First-principles data

Formula & Symmetry & Functional & Reflectance (450 nm) [%] & Reflectance (550 nm) [%] & Reflectance (633 nm) [%] & Reflectance (650 nm) [%] \\
\hline
RhPrC$_{2}$ & Amm2 & r2SCAN & 36 & 41 & 45 & 46 \\
GaIr$_{6}$Ru & P4/mmm & r2SCAN & 71 & 74 & 73 & 73 \\
NiHf$_{2}$Si$_{3}$ & Fmmm & r2SCAN & 51 & 50 & 50 & 49 \\
Ga$_{5}$IrY & P4/mmm & r2SCAN & 52 & 56 & 56 & 55 \\
Ag$_{4}$MgLa$_{3}$ & P4/mmm & r2SCAN & 54 & 61 & 63 & 63 \\
AuSn2Bi & Cmcm & r2SCAN+rVV10 & 73 & 76 & 74 & 74 \\
Ga$_{2}$PdNiCa & I$\bar{4}$m2 & r2SCAN & 54 & 62 & 63 & 64 \\
IrMg & Pm$\bar{3}$m & r2SCAN & 51 & 49 & 76 & 80 \\
Al$_{6}$CuPdBa$_{2}$ & R$\bar{3}$m & r2SCAN & 57 & 58 & 54 & 54 \\
Ru$_{2}$Sc$_{3}$Y & P4/mmm & r2SCAN & 45 & 46 & 48 & 51 \\
In$_{3}$AgLa & I4mm & r2SCAN & 60 & 59 & 59 & 60 \\
Ti2PdPt9 & P4/mmm & r2SCAN & 66 & 65 & 65 & 65 \\